1. rhombohedral ZnInAsSe (space group R3m, #160), Li substituting for Zn: a hydrogen-like model (on r²SCAN+rVV10's band mass) (remark: a hydrogen-like estimate) acceptor level above the VBM 0.04 eV, deepest defect transition level, from the nearer of the VBM and CBM 0.04 eV
2. tetragonal CuCd₂InS₄ (space group I4̄, #82): HSE06 theoretical lowest direct bandgap 1.49 eV, theoretical Eg (with SOC) 1.48 eV